With r2SCAN, we obtain for Rh₅Ir (space group No. 12) a volume of 13.8 Å³ per atom.
Calculations on Pt2Cu3Zn3 (space group Pmmm) with r2SCAN yield a volume of 13.1 Å³ per atom.
Calculations on MoFeCoNi (space group I-4m2) with r2SCAN yield a volume of 11.9 Å³ per atom.
With r2SCAN+rVV10, we obtain for RbLiMnTe₂ (space group No. 119) a volume of 30.1 Å³ per atom.
Calculations on Mn₂Ni₃Ga (space group No. 164) with r2SCAN yield a volume of 12.1 Å³ per atom.
With r2SCAN, we obtain for Ca₂NiCu (space group No. 38) a volume of 22.5 Å³ per atom.
With r2SCAN+U, we obtain for Na₂LiMoCl₆ (space group No. 146) a volume of 22.8 Å³ per atom.
With r2SCAN, we obtain for ordered YGa₁.₅Al₁.₅ (space group No. 166) a volume of 19.3 Å³ per atom.
With r2SCAN, we obtain for La5Ag3 (space group P4/mmm) a volume of 30.6 Å³ per atom.
Calculations on YAgAu6 (space group C2/m) with r2SCAN yield a volume of 18.7 Å³ per atom.
With r2SCAN, we obtain for BaPd₂InSb (space group No. 129) a volume of 24.5 Å³ per atom.
Calculations on VCrCo (space group No. 129) with r2SCAN yield a volume of 12.2 Å³ per atom.